DFT results

Cs10AgAuO4Te2 in I4/mmm, no. 139 by PBE0 => theoretical band gap 2.89 eV
Ti3NbFe2(110) in P4/mmm, no. 123, t_film = 10.4 Å by HSE => theoretical band gap 0.00 eV
Sn4SbAs2 in I-42m, no. 121 by r2SCAN+D3(BJ) => theoretical band gap 0.00 eV
LaCuO3 in Ama2, no. 40 by HSE => theoretical band gap 2.48 eV
ordered RbBe4As0.5P2.5 in P2/m, no. 10 by CAM-B3LYP => theoretical band gap 4.00 eV
CrTi2MoN4 in P3m1, no. 156 by HSE => theoretical band gap 0.00 eV
Ta5W4Al in P4/mmm, no. 123 by r²SCAN => theoretical band gap 0.00 eV
Ba3Sr3ZrO8 in C2/m, no. 12 by r²SCAN => theoretical band gap 3.33 eV
Fe2Pd8Al in C2/m, no. 12 by HSE => theoretical band gap 0.00 eV
Cu4CoSnSiS7 in P1, no. 1 by r²SCAN (remark: not the ground state) => theoretical band gap 0.53 eV
BeZnS2, (11-20) film, about 7 Å thick ({110} on the underlying cubic axes), with Se for the outermost S by HSE => theoretical band gap 4.05 eV
RuPt8 in I4/mmm, (110) surface, 5.9 Å film by HSE => theoretical band gap 0.00 eV